First-principles data

Task: estimate the PBEsol result for interstitial O at the coincidence interface of C54 TiSi2(001) with N-terminated TiN(111) (one solute atom per 1.38 nm², matched at 7:19 surface cells, rotated by 4.2°, TiN strained by -3.1% and -3.6%, with a the shortest axis and c the longest) (remark: the same calculation in r2SCAN missed its lab check; an idealized interface, with no sites tried inside the TiN; may depend strongly on the coverage; the fracture surfaces are metastable; the conductor would break within itself first).
Answer: Δ(2γ_int) per solute atom in the Rice-Wang model, solute on the TiN fracture surface (negative = embrittling) 3.47 eV

Task: estimate the rev-vdW-DF2 result for the band of the rock of CH3 bonded to Si (mixed with the antisymmetric Si-C stretch of CH3 bonded to Si; the 2nd highest in wavenumber of 3 such; one mode per cell) at the reacting site after the step SiMe3Cl → SiMe3* + Cl* on bare TiN(100) (cell covering 1.2 square nanometres) (remark: such values missed their lab check in r2SCAN+rVV10; the product may have lower forms).
Answer: wave number (harmonic) 722 cm⁻¹

Q: What does PBEsol give for a lone Fe adatom at a square-microfaceted A step on Ru(0001)?
A: The first-neighbour Ru distance at the step foot is 2.40 Å, the net Bader charge at the bottom of the step is 0.32 e and the Hirshfeld spin moment, absolute value, at the step's foot is 2.86 Bohr magnetons.

Q: What does r2SCAN give for interstitial O near the a-HfO2/a-InGaZnO4 interface (0.8 Å into the amorphous InGaZnO4 from interface 2, bonded to 1 Hf + 1 In + 1 O at charge +1, bonded to 1 Ga + 2 Hf at charge -2, Fermi level at the VBM of amorphous InGaZnO4, against O2 molecules) (remark: one site in one model; includes a wider rearrangement of the stack; the defect moves or rebonds away from this site; its depth differs with its charge; not checked against measurements)?
A: The formation energy for a defect charge of -1 is 2.62 eV.